Simulation summary

r2SCAN+rVV10 run on amorphous Si2N2O surface with 1.7 NH2/nm², 3.4 OH/nm² and 3.4 NH/nm², etch step (*NH)2(*O)Si(OH) + HF(g) + HF(g) → (*NH)2(*O)SiF + HF(g) + H2O(g) (HF replacing OH, with a second HF as the proton's relay), at the Si that starts bonded to O at 1.62, O at 1.66, N at 1.70 and N at 1.73 Å, whose 1.62 Å bond breaks, 1.18 nm² cell (remark: one patch of a glass that a learned potential made; one site of one small amorphous model; the surface is metastable, as it has a lower form) finished: highest occupied level of the slab (before the step, relative to vacuum) = -5.58 eV, lowest unoccupied level of the slab (before the step, relative to vacuum) = -1.15 eV
r2SCAN+rVV10 run on AlN(0001) with 75% of the top-layer Al atoms terminated by OH and 25% by H2O, etch step *Al + *OH + HF(g) + HF(g) → *Al-F + HF(g) + H2O(g) (HF turning OH into H2O, with a second HF as the proton's relay), 1.00 nm² cell (remark: one edge is a state of the slab's back; the polar slab has an unscreened field; the surface is metastable, as it has a lower form) finished: highest occupied level of the slab (before the step, relative to vacuum) = -6.92 eV, lowest unoccupied level of the slab (before the step, relative to vacuum) = -3.44 eV
r2SCAN+rVV10 run on α-cristobalite SiO2(101) slab terminated by 4.9 single Si–OH groups per nm² of surface, etch step (*O)3SiF + HF(g) + iPrOH(g) → (*O)2SiF2 + *OH + CH3(CH(CH3)(OH))(g) (HF breaking the Si-O back bond, with iPrOH as the proton's relay), 1.63 nm² cell finished: highest occupied level of the slab (before the step, relative to vacuum) = -8.21 eV, lowest unoccupied level of the slab (before the step, relative to vacuum) = -1.53 eV, change in the cell's outward dipole (at the transition state, from the surface before the step) = 0.51 e Å
r2SCAN+rVV10 run on hydroxylated anatase TiO2(001) with 4.7 μ1-OH per nm², 1.28 nm² cell finished: highest occupied level of the slab (relative to vacuum) = -7.97 eV, lowest unoccupied level of the slab (relative to vacuum) = -5.15 eV